compound & space group & system & functional & remark & result \\
\hline
Pt4BaGe12 & Im-3 & point defect Ag_Pt, 1 in 8 & HSE & - & substitution energy 2.1 eV \\
MoAgLiO4 & I-4 & (100) face, 10.1 Å film & GGA-PBEsol & - & electron affinity χ 4.1 eV \\
Al2HgCd3Ag2S8 & Pm & - & HSE & - & enthalpy of formation -0.7 eV/atom \\
K2MgCl2I2 & I4/mmm & neutral Mg vacancy, 35-atom cell, from the pure elements & r²SCAN & - & formation enthalpy 6.1 eV \\
Sr2Bi3 & Immm & - & PET-MAD-S 1.6 (machine-learned potential) & without LO-TO splitting & top zone-centre optical mode 121 cm^-1 \\
BiPtSe & P2_13 & (001) face, 12.9 Å film & r2SCAN+SOC & doubtful: it includes the strain energy of another functional's geometry & surface energy per unit area 0.4 J m⁻² \\
Sn4Ru & Ccce & - & GGA-PBEsol & - & volume 23 Å³/atom \\
anti-K2NiF4-type Bi2Ca4O & - & point defect Ge_Bi, 1 in 10 & GGA-PBEsol & - & calculated widest DOS gap near the Fermi level E_F 0.665 eV; calculated gap between the highest occupied and lowest unoccupied levels 0.000 eV \\
AlCr4V & F-43m & - & vdW-DF-cx & - & average DOS within approximately ±0.4 eV of the Fermi level 0.632 states/eV per atom \\
Sn2CdS3 & Imm2 & neutral point defect Cd_i, 30-atom cell & HSE & - & calculated widest DOS gap near the Fermi level E_F 0.632 eV; calculated gap between the highest occupied and lowest unoccupied levels 0.632 eV \\
Cr2MnGeS6 & R3 & - & GGA-PBEsol & - & average DOS within approximately ±0.4 eV of the Fermi level 0.460 states/eV per atom; spin polarization near E_F -58.98 %; largest single-site spin moment (m_max) 2.457 μ_B \\
Ni2TiSc & P4/mmm & - & r²SCAN & - & lattice constant a 3.025 angstrom; unit-cell edge length c 6.370 angstrom \\
YLa4Mg5 & P4/mmm & (110) face, 11.0 Å film & vdW-DF2 & doubtful & average DOS within approximately ±0.2 eV of the Fermi level 1.285 states/eV per atom \\
Al6Cu3Ag & P3m1 & point defect Si_Al (site 2 of 6), 1 in 18 & GGA-PBEsol & - & average DOS within approximately ±0.4 eV of the Fermi level 0.299 states/eV per atom \\
CuPd2Sc & I4/mmm & (100) face, 6.0 Å film & r2SCAN+SOC & doubtful & average DOS within approximately ±0.2 eV of the Fermi level 0.434 states/eV per atom \\
Ir2MnTa & P4/mmm & - & r²SCAN & doubtful: it relaxed to a cell whose proportions differ from the given one's by over 8% & average DOS within approximately ±0.4 eV of the Fermi level 0.577 states/eV per atom; spin polarization near E_F -19.80 %; largest single-site spin moment (m_max) 3.687 μ_B \\
Pt7SrBa2B2 & C2/m & neutral point defect B_i, 36-atom cell & BEEF-vdW & - & average DOS within approximately ±0.4 eV of the Fermi level 0.294 states/eV per atom \\
HgAu2SiSSe3 & Cm & - & GGA-PBEsol & - & enthalpy of formation -0.2 eV/atom \\
YSi2 (yttrium disilicide) & P6/mmm & - & OFR2 & - & average DOS within approximately ±0.4 eV of the Fermi level 0.524 states/eV per atom \\
AlGa4As5 & I-4 & - & GGA-PBEsol & - & lattice constant a 8.995 angstrom; unit-cell edge length c 5.689 angstrom; mass density 4.909 g/cc; mean nearest-neighbour distance 2.462 angstrom; minimum nearest-neighbour distance 2.459 angstrom \\
Al5Ni4Ru & P4/m & - & AM05 & - & average DOS within approximately ±0.4 eV of the Fermi level 0.452 states/eV per atom \\
ZnCaBa & P4/mmm & (110) face, 8.2 Å film & r2SCAN+SOC & - & work function φ 2.6 eV \\
Cu2C3S3 & P-1 & point defect Al_C (site 1 of 3), 1 in 12 & GGA-PBEsol & - & average DOS within approximately ±0.4 eV of the Fermi level 0.239 states/eV per atom \\
TiSe2 & - & S substituting for Se in a sheet, 1 in 24 & r²SCAN & - & substitution energy -0.3 eV \\
SnPdAu2 & I-4m2 & (100) face, 8.2 Å film & HSE & - & calculated bandgap 0.0 eV \\
Al (aluminum) & P31m & neutral point defect Vac_Al (site 3 of 4), 54-atom cell, from the pure elements & HSEsol & doubtful: it includes the strain energy of another functional's geometry & formation enthalpy 0.8 eV \\
NaTeAsO5 & P-1 & - & GGA-PBEsol & - & median photon energy of the optical transitions 6.988 eV \\
YLuO4 & Cm & (010) face, 5.4 Å film & r2SCAN+D3(BJ)-ATM & - & ionisation energy 4.1 eV \\
AlPdIrZr & F-43m & point defect Ti_Zr, 1 in 8 & GGA-PBEsol & - & average DOS within approximately ±0.4 eV of the Fermi level 0.581 states/eV per atom \\
delafossite CoPdO2 & R-3m & - & SCAN & - & average DOS within approximately ±0.4 eV of the Fermi level 0.162 states/eV per atom \\
Ni7Ir3 & C2/m & neutral point defect Vac_Ni (site 2 of 4), 30-atom cell, Ir-rich & mBEEF & doubtful: it includes the strain energy of another functional's geometry & formation enthalpy 2.0 eV \\
PdNiBaP4 & I-4m2 & - & GGA-PBEsol & - & mixing enthalpy with respect to I4/mmm BaPd2P4 and I4/mmm BaNi2P4 13.68 meV/atom \\